Task: estimate the DFT-PBE result for the (10-10) surface of Sr2BaO3 [P-3m1, #164] (12.8 Å thick film).
Answer: valence band maximum below the vacuum level 2.5 eV

Task: estimate the HSE06@PBE result for a 2D slab of GaInSSe [R3m, #160] (N = 3 layers) (remark: doubtful).
Answer: valence band maximum below the vacuum level 6.1 eV